acid hydrolysis of the Si–O bond in SiF3-OPO(OH)2 (a cluster model of phosphosilicate glass) by H3O⁺ in aqueous solution (3 further explicit waters, etchant at 1 mol/L, associative path) was studied in ωB97M-V/C-PCM//B3LYP-D4 (remark: this method missed its lab check; the change with temperature is unreliable; probably too high, as the hydronium must stay beside the bond), where its log10 of the Eyring rate per bond in s⁻¹ (80 °C, 1 mol/L of etchant) equals 5.4 and its log10 of the Eyring rate per bond in s⁻¹ (160 °C, 1 mol/L of etchant) equals 4.7. Within DLPNO-CCSD(T)/CBS//B3LYP-D4 plus ωB97M-V/SMD solvation, hydrolytic cleavage of the silicon–germanium bond of the SiGe model compound SiH(GeH3)(OH)-GeH3 by H2O in an aqueous medium (3 further explicit waters, in pure water, direct path with no adduct) (remark: this method missed its lab check; the change with temperature is unreliable; ωB97M-V's barriers for Ge and SiGe are far above those from measured etch rates) is found to have a log10 of the Eyring rate per bond in s⁻¹ (80 °C, in pure water) of -2.5 and a log10 of the Eyring rate per bond in s⁻¹ (160 °C, in pure water) of -1.2. the aqueous cleavage of the Si-N bond of Si(NHSiH3)2(OH)-NHSiH3 (a cluster model of silicon nitride) by F⁻ (3 further explicit waters, etchant at 1 mol/L, associative path) was studied in r2SCAN-D4/SMD//B3LYP-D4 (remark: this method missed its lab check; the change with temperature is unreliable; ωB97M-V's Si-N barriers are far below those from measured etch rates), where its log10 of the Eyring rate per bond in s⁻¹ (80 °C, 1 mol/L of etchant) equals 3.0. Within ωB97M-V/C-PCM//B3LYP-D4, the wet-etch step in which aqueous F⁻ breaks the Si-N bond of the SiCN cluster model Si(OH)3-NHSi(CH3)3 (3 further explicit waters, etchant at 1 mol/L, associative path) (remark: this method missed its lab check; the change with temperature is unreliable; ωB97M-V's Si-N barriers are far below those from measured etch rates) is found to have a log10 of the Eyring rate per bond in s⁻¹ (80 °C, 1 mol/L of etchant) of 0.9. the Ga–As bond-breaking step in the wet etching of GaAs (modeled by the Ga(OH)2(H2O)-AsH2 cluster) by CH3COOH(aq) (3 further explicit waters, etchant at 1 mol/L, a path on which the metal first binds the new group) was studied in ωB97M-V/C-PCM//B3LYP-D4 (remark: this method missed its lab check; the change with temperature is unreliable; a lower path may exist; the metal has fewer neighbors than in many solids, so may react far more easily than its film; the metal may hold too few waters; ωB97M-V's barriers on metals are below measured ones), where its log10 of the Eyring rate per bond in s⁻¹ (80 °C, 1 mol/L of etchant) equals -4.8. Within ωB97M-V/C-PCM//B3LYP-D4, the aqueous cleavage of the Si-O bond of Si(CH3)2-O in the ring Si(CH3)2O(SiH2O)2 (a cluster model of a low-k organosilicate) by water (helped by H3PO4) (3 further explicit waters, etchant at 1 mol/L, direct path with no adduct) (remark: this method missed its lab check; the change with temperature is unreliable) is found to have a log10 of the Eyring rate per bond in s⁻¹ (80 °C, 1 mol/L of etchant) of -3.4 and a log10 of the Eyring rate per bond in s⁻¹ (160 °C, 1 mol/L of etchant) of -2.3. Within PBE0-D3(BJ)/SMD//B3LYP-D4, the aqueous cleavage of the Si-N bond of Si(SiH3)(NH2)2-NHSiH3 (a cluster model of silicon-rich nitride) by HF (3 further explicit waters, etchant at 1 mol/L, associative path) (remark: this method missed its lab check; the change with temperature is unreliable; probably overstates the barrier, as another protonated group would leave first; ωB97M-V's Si-N barriers are far below those from measured etch rates) is found to have a log10 of the Eyring rate per bond in s⁻¹ (80 °C, 1 mol/L of etchant) of 2.0. Within PBE0-D3(BJ)/SMD//B3LYP-D4, Si–O bond cleavage in Si(OH)3-OAs(OH)2 (a cluster model of As-doped oxide) by OH⁻ in aqueous solution (3 further explicit waters, etchant at 1 mol/L, associative path) (remark: this method missed its lab check; the change with temperature is unreliable) is found to have a log10 of the Eyring rate per bond in s⁻¹ (80 °C, 1 mol/L of etchant) of 6.0. Within r2SCAN-D4/SMD//B3LYP-D4, the aqueous cleavage of the Si-O bond of Si(OSiH3)2(SiH3)-OSiH3 (a cluster model of silicon's native oxide) by OH⁻ (3 further explicit waters, etchant at 1 mol/L, associative path) (remark: this method missed its lab check; the change with temperature is unreliable) is found to have a log10 of the Eyring rate per bond in s⁻¹ (80 °C, 1 mol/L of etchant) of 5.2. the aqueous cleavage of the Si-O bond of Si(OH)-O at a corner of the cube Si8O12, whose other corners bear H (a cluster model of SiO2) by HF (3 further explicit waters, etchant at 1 mol/L, associative path) was studied in LC-ωPBE-D3(BJ)/SMD//B3LYP-D4 (remark: this method missed its lab check; the change with temperature is unreliable), where its log10 of the Eyring rate per bond in s⁻¹ (80 °C, 1 mol/L of etchant) equals 2.2. hydrolytic cleavage of the germanium–oxygen bond of the GeO2 model compound Ge(OH)3-OGeH3 by H2O in an aqueous medium (3 further explicit waters, in pure water, associative path) was studied in ωB97M-V/C-PCM//B3LYP-D4 (remark: this method missed its lab check; the change with temperature is unreliable), where its log10 of the Eyring rate per bond in s⁻¹ (80 °C, in pure water) equals 0.9 and its log10 of the Eyring rate per bond in s⁻¹ (160 °C, in pure water) equals 1.2. the BF2-OSi(OH)3 + HF + H3O⁺ reaction in water (B-O cleavage, borosilicate glass cluster model) (3 further explicit waters, etchant at 1 mol/L, its parts already together, associative path) was studied in ωB97M-V/C-PCM//B3LYP-D4 (remark: this method missed its lab check; the change with temperature is unreliable; rough, as its top isn't a saddle), where its log10 of the Eyring rate per bond in s⁻¹ (80 °C, 1 mol/L of preassociated etchant) equals 5.4.